- Sr3Al2SnO9 in P-3m1, neutral V_Al, 45-atom cell, μ_i = μ_i(pure element): hybrid DFT (HSE06) (remark: doubtful: it includes the strain energy of another functional's geometry) formation enthalpy 15.32 eV
- ScBiO3 in P21/c: DFT-PBEsol E_form -2.39 eV atom⁻¹
- Ni2PbPtO6 in R3, neutral V_Ni (site 2 of 2), 40-atom cell, μ_i = μ_i(pure element): hybrid DFT (HSE06) (remark: doubtful: it includes the strain energy of another functional's geometry) formation enthalpy 4.82 eV
- FeCoSi in P-62m, (10-10) surface, 10.1 Å film: DFT (r2SCAN) D(E) averaged from about 0.2 eV below to about 0.2 eV above E_F 0.593 states/eV per atom, spin polarization around the Fermi energy -50.33 %, largest local spin magnetic moment μ_spin 2.863 μ_B
- Ti2PtCuAl2 in P-6m2, (11-20) face, 6.5 Å thick film: r2SCAN+SOC (remark: doubtful: it includes the strain energy of another functional's geometry) surface energy σ 1.95 J/m^2
- Fe3Ir in R-3m, neutral V_Ir, 32-site supercell: DFT-PBEsol D(E) averaged from about 0.4 eV below to about 0.4 eV above E_F 0.927 states/eV per atom, spin polarization around the Fermi energy -1.91 %, net spin magnetization integrated over the cell 66.33 μ_B, largest local spin magnetic moment μ_spin 2.739 μ_B
- PtNi3Si5 in P3m1: MGGAC D(E) averaged from about 0.4 eV below to about 0.4 eV above E_F 0.275 states/eV per atom
- CaYO4 in Cm, P_O (site 2 of 4), 6.25% P doping: hybrid DFT (HSE06) D(E) averaged from about 0.4 eV below to about 0.4 eV above E_F 0.237 states/eV per atom
- HfZr3N4 in P4/mmm, O substituting for N (next to 6 Zr), 1 in 16: DFT (r2SCAN) D(E) averaged from about 0.4 eV below to about 0.4 eV above E_F 0.334 states/eV per atom
- Nb3V4Sn2 in P-3m1: DFT-PBEsol volume per atom 16.0 A^3/atom
- InAl3P3Sb in R3m, (11-20) surface, 10.1 Å film: hybrid DFT (HSE06) E_vac − E_CBM 4.26 eV
- BaSbAs in P3m1: rev-vdW-DF2 D(E) averaged from about 0.2 eV below to about 0.2 eV above E_F 0.182 states/eV per atom, ⟨v_F⟩ 6.284 10⁵ m/s
- iron disilicide in Cmce: hybrid DFT (HSE06) computed widest band gap in the vicinity of the Fermi level 1.655 eV, computed energy gap between occupied and unoccupied states 1.655 eV [experiment: band gap 0.85 eV (β, direct)]
- Zr2CrIr2CuAl2 in P-4m2, Mn substituting for Ir (site 2 of 2), 1 in 8: DFT (r2SCAN) (remark: doubtful) substitution energy 2.20 eV
- Ta2NbMoC3 in R3m, Mn substituting for Ta (3-fold site), 1 in 8: DFT-PBEsol D(E) averaged from about 0.4 eV below to about 0.4 eV above E_F 0.378 states/eV per atom, spin polarization around the Fermi energy -7.59 %, net spin magnetization integrated over the cell 2.904 μ_B, largest local spin magnetic moment μ_spin 2.501 μ_B
- CoCuSn4 in P4/mmm, (101) face, 10.8 Å thick film: HSE12s (remark: doubtful: the cells may be in different spin or electronic states, so their differences needn't come from the stated change) work function φ 4.46 eV
- RuWO5 in Pmma: PBEsol+DMFT highest long-lived on-site d-electron moment in the paramagnetic (PM) phase 0.150 μ_B, largest instantaneous d-electron local moment 1.502 μ_B
- Ti3Co2Al3 in P-62m, neutral Ti-on-Co antisite, 24-atom cell, from the pure elements: DFT (r2SCAN) formation enthalpy 2.30 eV
- ordered AlAs0.5Sb0.5 in P3m1: DFT-PBEsol hole conductivity effective mass (directional harmonic mean) 0.242 m0, Hill shear modulus 31.89 GPa, Hill Young's modulus E_H 81.46 GPa, C11 107.2 GPa, C12 41.05 GPa
- RhNiZn2 in Fm-3m, (110) face, 8.2 Å thick film: BLYP D(E) averaged from about 0.2 eV below to about 0.2 eV above E_F 0.508 states/eV per atom
- Mg5VO6 in C2/m, (010) surface, 9.0 Å film: r2SCAN+D3(BJ)-ATM (remark: doubtful) net spin moment 0.25 μB per atom
- NiAs-type aluminum phosphide, Ir_Al, 4.17% Ir doping: DFT (r2SCAN) cell length a 3.605 Å, length of lattice vector c 5.661 Å, average of the 6 shortest interatomic distances from the doping site 2.466 Å, relative change in volume per atom -0.386 %
- CsSrBiBr6 in P312, (11-20) surface, 15.3 Å film: DFT (r2SCAN) ionization energy 6.91 eV
- Sr2CuGa in R3m: DFT (r2SCAN) cell length a 4.376 Å, length of lattice vector c 24.31 Å, density 3.812 g/cm³, average nearest-neighbor distance ⟨d_NN⟩ 2.886 Å, shortest nearest-neighbor distance 2.526 Å
- TiPdGe in P31m: DFT (r2SCAN) D(E) averaged from about 0.4 eV below to about 0.4 eV above E_F 0.579 states/eV per atom
- Ta2NbC3 in P-3m1: PET-OMAD-S (machine-learned potential) C44 195.2 GPa, Poisson's ratio ν_H in the Hill approximation 0.285, polycrystalline P-wave velocity 6.309 km/s, transverse sound velocity v_t of the polycrystalline aggregate 3.459 km/s, θ_D from the mean sound velocity 516.7 K
- Ta2Pt9Al in P4/mmm: AM05 D(E) averaged from about 0.4 eV below to about 0.4 eV above E_F 0.654 states/eV per atom
- Fe4CoAl in P4/mmm, (101) face, 10.7 Å thick film: hybrid DFT (HSE06) (remark: doubtful: it includes the strain energy of another functional's geometry) surface energy σ 1.99 J/m^2
- La2Pt3PdSn2 in P3m1, (11-20) face, 6.9 Å thick film: AM05 (remark: doubtful: it includes the strain energy of another functional's geometry) surface energy σ 1.25 J/m^2
- potassium hexachlorotechnetate, slab model of the (111) surface, around 11 angstroms thick, outermost potassium swapped out for cesium: vdW-DF3-opt1 work function φ 4.98 eV
- Pt4Ag2Se3S3 in P3m1: PET-OMat-S+D3(BJ) (machine-learned potential) volume per atom 18.9 A^3/atom
- HfNbCSn in P-3m1: DFT (r2SCAN) E_form -0.69 eV atom⁻¹